At the r2SCAN+rVV10 level, a magnesium-on-scandium substitution in LaLuSc2O6 (Imm2, No. 44) (1 out of 6) shows a substitution energy E_sub of 4.94 eV. At the r2SCAN+rVV10 level, an iridium-on-silicon substitution in fluorite-type cobalt disilicide (1 out of 32) (remark: doubtful) shows a substitution energy E_sub of 0.99 eV. According to PET-OMat-S (machine-learned potential), a palladium-on-mercury substitution in cinnabar (mercuric sulfide) (1 out of 12) (remark: doubtful: it includes the strain energy of another functional's geometry) has a substitution energy E_sub of 0.73 eV. According to OFR2, Zn substituting for Nb in L12 NbRu3 (Pm-3m) (1 in 8) (remark: doubtful: it includes the strain energy of another functional's geometry) has a substitution energy E_sub of 1.85 eV. According to DFT (r2SCAN), a phosphorus-on-oxygen substitution (2-fold site) in KLiSO4 (potassium lithium sulfate) (P63, No. 173) (1 out of 24) has a substitution energy E_sub of 6.06 eV. At the PET-MAD-S 1.6 (machine-learned potential) level, a bismuth-on-antimony substitution (site 6 of 8) in ordered In0.75Al0.25Sb (Cm, No. 8) (1 out of 16) shows a substitution energy E_sub of 0.36 eV. At the DFT-PBEsol level, Ga substituting for Ag (site 1 of 2) in Ag3PS4 (Pmn21) (1 in 12) shows a substitution energy E_sub of 0.21 eV. At the DFT-PBEsol level, Ta substituting for Nb in Nb3Cr3C (Fd-3m) (1 in 12) shows a substitution energy E_sub of -0.20 eV.